DFT results

According to DFT-PBEsol, Zn₆Se₅O (P31m, No. 157) has a me* of 0.09 mₑ.
According to r2SCAN-L, PdCaTe (F4̄3m, No. 216) has a me* of 0.06 mₑ.
According to PBEsol+U, CrGaNb2O8 (C2/m) (remark: doubtful) has a me* of 3.13 mₑ.
At the hybrid DFT (HSE06) level, half-Heusler SnIrNb shows a me* of 0.27 mₑ.